Computed values

tetragonal CaLaPd5Sn2 in P4/mmm was studied in DFT (r2SCAN), where its absorption cross section per unit volume of a small sphere in water from 400 to 700 nm equals 21 μm²/μm³ and its absorption cross section per unit volume of a small sphere in water from 700 to 1350 nm equals 7.7 μm²/μm³.
orthorhombic NbAl2 in Cmcm was studied in DFT (r2SCAN), where its absorption cross section per unit volume of a small sphere in water from 400 to 700 nm equals 13 μm²/μm³ and its absorption cross section per unit volume of a small sphere in water from 700 to 1350 nm equals 5.3 μm²/μm³.
cubic YMgPtAg in F-43m was studied in DFT (r2SCAN), where its absorption cross section per unit volume of a small sphere in water from 400 to 700 nm equals 34 μm²/μm³ and its absorption cross section per unit volume of a small sphere in water from 700 to 1350 nm equals 3.9 μm²/μm³.
Within DFT (r2SCAN), monoclinic ZnIn4Ga3 in C2/m is found to have an absorption cross section per unit volume of a small sphere in water from 400 to 700 nm of 3.8 μm²/μm³ and an absorption cross section per unit volume of a small sphere in water from 700 to 1350 nm of 1.3 μm²/μm³.
Co4RhPd in F-43m was studied in DFT (r2SCAN), where its absorption cross section per unit volume of a small sphere in water from 400 to 700 nm equals 12 μm²/μm³ and its absorption cross section per unit volume of a small sphere in water from 700 to 1350 nm equals 5.0 μm²/μm³.
Within DFT (r2SCAN), tetragonal TiRuRh6 in P4/mmm is found to have an absorption cross section per unit volume of a small sphere in water from 400 to 700 nm of 6.7 μm²/μm³ and an absorption cross section per unit volume of a small sphere in water from 700 to 1350 nm of 2.3 μm²/μm³.
Within DFT (r2SCAN), Ba5Mg4Ag4 in I4/m is found to have an absorption cross section per unit volume of a small sphere in water from 400 to 700 nm of 30 μm²/μm³ and an absorption cross section per unit volume of a small sphere in water from 700 to 1350 nm of 5.7 μm²/μm³.
Ca2Pd3Au3 in Pmmm was studied in DFT (r2SCAN), where its absorption cross section per unit volume of a small sphere in water from 400 to 700 nm equals 19 μm²/μm³ and its absorption cross section per unit volume of a small sphere in water from 700 to 1350 nm equals 4.7 μm²/μm³.
Within DFT (r2SCAN), ThCr2Si2-type PrCo2Si2 is found to have an absorption cross section per unit volume of a small sphere in water from 400 to 700 nm of 17 μm²/μm³ and an absorption cross section per unit volume of a small sphere in water from 700 to 1350 nm of 9.1 μm²/μm³.
tetragonal Sc4Pd3Ag in P4/mmm was studied in DFT (r2SCAN), where its absorption cross section per unit volume of a small sphere in water from 400 to 700 nm equals 30 μm²/μm³ and its absorption cross section per unit volume of a small sphere in water from 700 to 1350 nm equals 7.2 μm²/μm³.
rhombohedral La4Zn2Ga in R-3m was studied in DFT (r2SCAN), where its absorption cross section per unit volume of a small sphere in water from 400 to 700 nm equals 18 μm²/μm³ and its absorption cross section per unit volume of a small sphere in water from 700 to 1350 nm equals 5.1 μm²/μm³.
tetragonal GdRuSi in P4/nmm was studied in DFT (r2SCAN), where its absorption cross section per unit volume of a small sphere in water from 400 to 700 nm equals 17 μm²/μm³ and its absorption cross section per unit volume of a small sphere in water from 700 to 1350 nm equals 6.7 μm²/μm³.
monoclinic CuAgAu4 in C2/m was studied in DFT (r2SCAN), where its absorption cross section per unit volume of a small sphere in water from 400 to 700 nm equals 33 μm²/μm³ and its absorption cross section per unit volume of a small sphere in water from 700 to 1350 nm equals 1.0 μm²/μm³.
Sc8SiAs3Te4 in R-3m was studied in DFT (r2SCAN), where its absorption cross section per unit volume of a small sphere in water from 400 to 700 nm equals 13 μm²/μm³ and its absorption cross section per unit volume of a small sphere in water from 700 to 1350 nm equals 6.9 μm²/μm³.
monoclinic Sr3La2N4 in C2/m was studied in DFT (r2SCAN), where its absorption cross section per unit volume of a small sphere in water from 400 to 700 nm equals 11 μm²/μm³ and its absorption cross section per unit volume of a small sphere in water from 700 to 1350 nm equals 4.8 μm²/μm³.
Within DFT (r2SCAN), trigonal Hf2NiCu3In2 in P3m1 is found to have an absorption cross section per unit volume of a small sphere in water from 400 to 700 nm of 12 μm²/μm³ and an absorption cross section per unit volume of a small sphere in water from 700 to 1350 nm of 6.1 μm²/μm³.
Within DFT (r2SCAN), tetragonal Pd7SnP2 in I4/mmm is found to have an absorption cross section per unit volume of a small sphere in water from 400 to 700 nm of 21 μm²/μm³ and an absorption cross section per unit volume of a small sphere in water from 700 to 1350 nm of 5.1 μm²/μm³.
orthorhombic In2Bi in Cmcm was studied in r2SCAN+rVV10, where its absorption cross section per unit volume of a small sphere in water from 400 to 700 nm equals 7.4 μm²/μm³ and its absorption cross section per unit volume of a small sphere in water from 700 to 1350 nm equals 2.2 μm²/μm³.
Within DFT (r2SCAN), Pd9ZnSb2 in P4/mmm is found to have an absorption cross section per unit volume of a small sphere in water from 400 to 700 nm of 12 μm²/μm³ and an absorption cross section per unit volume of a small sphere in water from 700 to 1350 nm of 3.0 μm²/μm³.
Within DFT (r2SCAN), orthorhombic MoNi4Cu2 in Cmmm is found to have an absorption cross section per unit volume of a small sphere in water from 400 to 700 nm of 12 μm²/μm³ and an absorption cross section per unit volume of a small sphere in water from 700 to 1350 nm of 3.4 μm²/μm³.
orthorhombic Sc2Pt4Al3 in Cmce was studied in DFT (r2SCAN), where its absorption cross section per unit volume of a small sphere in water from 400 to 700 nm equals 17 μm²/μm³ and its absorption cross section per unit volume of a small sphere in water from 700 to 1350 nm equals 5.3 μm²/μm³.
Ca4Pd2AgAu in R-3m was studied in DFT (r2SCAN), where its absorption cross section per unit volume of a small sphere in water from 400 to 700 nm equals 37 μm²/μm³ and its absorption cross section per unit volume of a small sphere in water from 700 to 1350 nm equals 5.2 μm²/μm³.
Within r2SCAN+rVV10, Pu2SbTe in P4/mmm is found to have an absorption cross section per unit volume of a small sphere in water from 400 to 700 nm of 14 μm²/μm³ and an absorption cross section per unit volume of a small sphere in water from 700 to 1350 nm of 7.2 μm²/μm³.
orthorhombic Pd8Au2B in Imm2 was studied in DFT (r2SCAN), where its absorption cross section per unit volume of a small sphere in water from 400 to 700 nm equals 17 μm²/μm³ and its absorption cross section per unit volume of a small sphere in water from 700 to 1350 nm equals 4.7 μm²/μm³.
monoclinic K(NH3)2S in C2/c was studied in r2SCAN+rVV10, where its absorption cross section per unit volume of a small sphere in water from 400 to 700 nm equals 11 μm²/μm³ and its absorption cross section per unit volume of a small sphere in water from 700 to 1350 nm equals 13 μm²/μm³.
tetragonal K3Ag2Br7 in I4/mmm was studied in r2SCAN+rVV10, where its absorption cross section per unit volume of a small sphere in water from 400 to 700 nm equals 11 μm²/μm³ and its absorption cross section per unit volume of a small sphere in water from 700 to 1350 nm equals 33 μm²/μm³.
tetragonal CeEuCo4Si4 in P4/mmm was studied in DFT (r2SCAN), where its absorption cross section per unit volume of a small sphere in water from 400 to 700 nm equals 20 μm²/μm³ and its absorption cross section per unit volume of a small sphere in water from 700 to 1350 nm equals 7.3 μm²/μm³.
Within DFT (r2SCAN), orthorhombic Ba2Au3Sb in Fmmm is found to have an absorption cross section per unit volume of a small sphere in water from 400 to 700 nm of 22 μm²/μm³ and an absorption cross section per unit volume of a small sphere in water from 700 to 1350 nm of 5.1 μm²/μm³.
tetragonal Ti2Ni9Pd in P4/mmm was studied in DFT (r2SCAN), where its absorption cross section per unit volume of a small sphere in water from 400 to 700 nm equals 9.5 μm²/μm³ and its absorption cross section per unit volume of a small sphere in water from 700 to 1350 nm equals 2.8 μm²/μm³.
rhombohedral YSc2Pd4Ga in R-3m was studied in DFT (r2SCAN), where its absorption cross section per unit volume of a small sphere in water from 400 to 700 nm equals 24 μm²/μm³ and its absorption cross section per unit volume of a small sphere in water from 700 to 1350 nm equals 6.5 μm²/μm³.
Within DFT (r2SCAN), LaYCuSi3 in Fmmm is found to have an absorption cross section per unit volume of a small sphere in water from 400 to 700 nm of 15 μm²/μm³ and an absorption cross section per unit volume of a small sphere in water from 700 to 1350 nm of 4.0 μm²/μm³.
Within DFT (r2SCAN), tetragonal ZrFe2B2 in I4/mmm is found to have an absorption cross section per unit volume of a small sphere in water from 400 to 700 nm of 15 μm²/μm³ and an absorption cross section per unit volume of a small sphere in water from 700 to 1350 nm of 4.5 μm²/μm³.